First-principles data

Compound	System	Method	Remark	Relative Gibbs energy of the pre-reactive complex (25 °C, separated reactants as zero) [kJ/mol]	ΔG of TS1 for Si-F bond formation at 25 °C with respect to the separate reactants [kJ/mol]	ΔG(INT) vs. separated reactants (adduct, 25 °C) [kJ/mol]	G$_{rel}$(TS2) at 25 °C (Si–C bond rupture and H transfer, separated reactants = 0) [kJ/mol]	ΔG$_{PC}$ relative to isolated reactants (T = 25 °C) [kJ/mol]
aqueous F⁻ attack on cluster-modeled low-k organosilicate (Si(CH$_{3}$)(OH)$_{2}$-CH$_{3}$) with Si-C bond rupture	microsolvated by 3 extra waters, 1 mol/L etchant, associative route	ωB97M-V/SMD//B3LYP-D4	this method missed its lab check	23.4	77.1	62.0	166.8	-60.7